Calculated properties

We ran r2SCAN+D3(BJ) on a neutral vacant Se site (site 8 of 8) in monoclinic Ta$_3$WSe$_8$ (Cm) (36-atom cell) and found that its mean outward NN displacement Δr around the defect is 0.356 Å and its maximum host-atom displacement is 0.864 Å.
We ran r²SCAN on orthorhombic SrAg$_2$GeS$_4$(001) surface (I222) (3.8 Å film) and found that its surface formation energy is 0.45 J/m².
When rhombohedral La$_2$CoIr$_3$ (R$\bar{3}$m) is calculated with rMS-RPBEl (remark: doubtful: it includes the strain energy of another functional's geometry), the formation enthalpy is -0.53 eV/atom.
We ran PET-OMat-S (machine-learned potential) on Sb incorporated on the P sublattice (6-fold site) in rhombohedral SrHfP$_2$ (R3m) (1 in 14) and found that its ΔE$_{sub}$ is 1.41 eV.